First-principles data

* ordered Cd0.2Zn0.8Se0.6Te0.4 [Cm, #8], +0.8% biaxial strain in the (001) plane: DFT-HSE06 (remark: doubtful) hole conductivity effective mass (directional harmonic mean) 0.298 m₀
* Li9NSe3 [Pm-3m, #221]: HLE16 hole conductivity effective mass (directional harmonic mean) 1.265 m₀, median ħω of optical transitions 7.259 eV
* Cs2PdSe2 [Immm, #71]: DFT-PBEsol hole conductivity effective mass (directional harmonic mean) 1.029 m₀
* BaSn7P10 [P1]: SCAN (remark: doubtful) hole conductivity effective mass (directional harmonic mean) 0.726 m₀
* Mg3Cd2ZnS6 [P-4m2, #115]: BEEF-vdW hole conductivity effective mass (directional harmonic mean) 0.570 m₀, Voigt–Reuss–Hill shear modulus 20.51 GPa, Young's modulus E in the Hill approximation 54.77 GPa, elastic modulus C11 90.46 GPa, elastic modulus C12 28.48 GPa
* hexagonal LiO [P63/mmc]: GLLB-SC (remark: doubtful) hole conductivity effective mass (directional harmonic mean) 2.081 m₀
* ordered In0.375Ga0.5Al0.125N [Pm, #6]: DFT (LDA) hole conductivity effective mass (directional harmonic mean) 0.337 m₀
* AsS [C2/c, #15], at 3 GPa: rev-vdW-DF2 hole conductivity effective mass (directional harmonic mean) 0.589 m₀
* argyrodite Li6PO5Cl: DFT-PBEsol (remark: doubtful) hole conductivity effective mass (directional harmonic mean) 2.902 m₀
* ordered W0.75Mo0.25O3 [I4mm, #107], at 3 GPa: MS2 (remark: doubtful) hole conductivity effective mass (directional harmonic mean) 1.596 m₀
* BaLa2Nb2O9 [I4/mmm, #139], -0.5% uniaxial strain along [100]: DFT-r2SCAN hole conductivity effective mass (directional harmonic mean) 1.704 m₀, E(ε) − E(0) 0.321 meV/atom, longitudinal stress in uniaxial tension (+) or compression (−) -1.331 GPa
* ScAu3O6 [P-1, #2]: AM05 (remark: doubtful) hole conductivity effective mass (directional harmonic mean) 1.632 m₀